DFT results

Formula, Case, Theory, Remark, Core-level O 1s binding-energy shift (relative to the same atom without the defect) [eV]
o-Hf0.5Zr0.5O2(100)/a-Al2O3 heterostructure, O atom (bonded to 3 Al at 1.75 to 1.97 Å; 2.4 Å from the defect's centre; 2.4 Å into the amorphous Al2O3 from the interface) at interstitial H (charge -1; 2.3 Å into the amorphous Al2O3 from the interface) in a stack, r2SCAN ΔSCF on HSE06 geometries, atoms' shifts narrowly missed their lab check; one small model of the interface; the alloy is an ordered stand-in; includes a wider rearrangement of the stack; atoms move off their sites, -0.88